First-principles data

As measured, HfO4Si (hafnon (zircon structure), I41/amd) has a formation enthalpy of -2050.6 kJ/mol (298 K, drop solution calorimetry). Within GGA-PBE, HfO₄Si [Pc] is found to have a ΔHf of -3.02 eV/atom.
Within revTPSS, ZrSnSi2O8 [Immm] (remark: doubtful: it includes the strain energy of another functional's geometry) is found to have a ΔHf of -2.50 eV/atom.
Within PBE+D3(BJ), Ga₃InS₂Se₂ [P3m1] is found to have a ΔHf of -0.61 eV/atom.
Ta3V3GaGe [R3] was studied in r2SCAN meta-GGA (remark: doubtful: it includes the strain energy of another functional's geometry), where its ΔHf equals -0.20 eV/atom.
Within PET-MAD-S 1.6 (machine-learned potential), As₃Mg₂PPb₂ [R3m] is found to have a ΔHf of -0.23 eV/atom.
Within DFT-LDA, PdAuSn8 [C222] (remark: doubtful: it includes the strain energy of another functional's geometry) is found to have a ΔHf of -0.18 eV/atom.
Measurements on Ge3V5 (I4/mcm) find a formation enthalpy of -331.8 kJ/mol (tetragonal, 298 K). Ge₃V₅ [I4/mcm] was studied in GGA-PBE (remark: doubtful: it includes the strain energy of another functional's geometry), where its ΔHf equals -0.34 eV/atom.
C₁₃Si₃ [P3m1] was studied in GGA-PBEsol, where its ΔHf equals 0.27 eV/atom.
Within PET-MAD-S 1.6 (machine-learned potential), HgPb₂S₂Se [P3m1] is found to have a ΔHf of -0.49 eV/atom.
BaPbZr2O6 [P4/mmm] was studied in GGA-PBE, where its ΔHf equals -2.88 eV/atom.
Ge₂NbSi₂Ti₃ [Pmmm] was studied in GGA-PBEsol, where its ΔHf equals -0.51 eV/atom.
Sc3NTe3 [P-62m] was studied in DFT-LDA (remark: doubtful: it includes the strain energy of another functional's geometry), where its ΔHf equals -1.30 eV/atom.
Within DFT-LDA, AuCu₃Sn₄ [C2] is found to have a ΔHf of -0.10 eV/atom.
WVN2 [Pmm2] was studied in SCAN, where its ΔHf equals -0.81 eV/atom.
Within GGA-PBEsol, AlBiRh₄Zr₂ [R3̄m] is found to have a ΔHf of -0.74 eV/atom.
Within GGA-PBEsol, TiWCS [P-6m2] is found to have a ΔHf of -0.76 eV/atom.
AgSeTeZr [R3m] was studied in GGA-PBEsol, where its ΔHf equals -0.62 eV/atom.
Within GGA-PBEsol, As₄GaIn₃ [Amm2] is found to have a ΔHf of -0.21 eV/atom.
CaCu₄Li [Cmmm] was studied in AM05, where its ΔHf equals -0.02 eV/atom.
Within DFT-LDA, MoO₆W [P2₁] (remark: doubtful: it includes the strain energy of another functional's geometry) is found to have a ΔHf of -2.35 eV/atom.
Al₂B₃P₅ [R3m] was studied in GGA-PBEsol, where its ΔHf equals -0.24 eV/atom.
Within r2SCAN meta-GGA, Cd₃HgS₃Se [P3m1] (remark: doubtful: it includes the strain energy of another functional's geometry) is found to have a ΔHf of -0.66 eV/atom.
Cr₃MgO₈Y [Cm] was studied in PBE+U, where its ΔHf equals -2.59 eV/atom.
Within GGA-PBEsol, Ge₃Sn₂Te₅ [C2/m] is found to have a ΔHf of -0.15 eV/atom.
Cd4ZnTe5 [Imm2] was studied in r2SCAN meta-GGA, where its ΔHf equals -0.56 eV/atom.
B₂Ru₅ScV₂ [Cmmm] was studied in GGA-PBE, where its ΔHf equals -0.47 eV/atom.
B₂CoFe [P2₁/m] was studied in GGA-PBE, where its ΔHf equals -0.37 eV/atom.
Within PBE+D3(BJ), Nb₂S₅Se₅W₃ [Cm] is found to have a ΔHf of -0.86 eV/atom.
Within r2SCAN meta-GGA, cubic SrSnO3 [Pm-3m] (remark: doubtful: it includes the strain energy of another functional's geometry) is found to have a ΔHf of -2.47 eV/atom.
Within AM05, Fe₂Ni₅Pt [P4/mmm] is found to have a ΔHf of -0.11 eV/atom.
Within DFT-LDA, CGa₂S [P3m1] is found to have a ΔHf of -0.09 eV/atom.
Within GGA-PBE, C₂HfTi [P6₃mc] is found to have a ΔHf of -0.38 eV/atom.